{"formula": "W3Ru", "sg": "Fm-3m, No. 225", "xc": "OFR2", "DOS within ~0.2 eV of EF [states/eV per atom]": 1.064, "average band velocity magnitude at EF [10⁵ m/s]": 4.046}
{"formula": "ScZr2MgN", "sg": "P4/mmm, No. 123", "case": "lattice parameters set to ScZr2ZnN values", "xc": "PBEsol", "DOS within ~0.2 eV of EF [states/eV per atom]": 0.456}
{"formula": "YbPt2Si2", "sg": "I4/mmm, No. 139", "xc": "r²SCAN", "remark": "doubtful: the average over energy may be far from the value at the Fermi level itself, and can even change the other way", "DOS within ~0.2 eV of EF [states/eV per atom]": 1.195}
{"formula": "Sc3NiCu2", "sg": "Cmmm, No. 65", "case": "at 4 GPa", "xc": "v2-sregTM", "DOS within ~0.2 eV of EF [states/eV per atom]": 0.667}
{"formula": "Ru2InSn", "sg": "P4/mmm, No. 123", "xc": "LAK", "DOS within ~0.2 eV of EF [states/eV per atom]": 0.333}
{"formula": "LuZnGa5", "sg": "P4/mmm, No. 123", "xc": "HISS", "DOS within ~0.2 eV of EF [states/eV per atom]": 0.254}
{"formula": "SnCd3S2Se2", "sg": "R3m, No. 160", "xc": "AM05", "DOS within ~0.2 eV of EF [states/eV per atom]": 0.115}
{"formula": "RbZn5", "sg": "P6/mmm", "xc": "r2SCAN+SOC", "DOS within ~0.2 eV of EF [states/eV per atom]": 0.392}